First-principles data

crystal & space group & system & theory & result \\
\hline
tetragonal AuCu₂Zr₂ & #127 & Au-197 Moessbauer spectrometry & r2SCAN & quadrupole splitting ΔE_Q of Au 3.20 mm/s; V_zz(Au) 30.1 ×10²¹ V/m²; η_Q(Au) 0.00 \\
rhombohedral Ir₂NiBa & #166 & Ir-193 Moessbauer spectrometry & r2SCAN & quadrupole splitting ΔE_Q of Ir 3.41 mm/s; V_zz(Ir) 22.1 ×10²¹ V/m²; η_Q(Ir) 0.00 \\
monoclinic Bi₅Au₂Ca₄ & #10 & Au-197 Moessbauer spectrometry & r2SCAN+rVV10 & quadrupole splitting ΔE_Q of Au 3.41 mm/s; V_zz(Au) 30.5 ×10²¹ V/m²; η_Q(Au) 0.59 \\
Ni6Ir2Si & C2/m & 193Ir Mössbauer spectrum & r2SCAN & quadrupole splitting ΔE_Q of Ir -1.80 mm/s; V_zz(Ir) -11.7 ×10²¹ V/m²; η_Q(Ir) 0.06 \\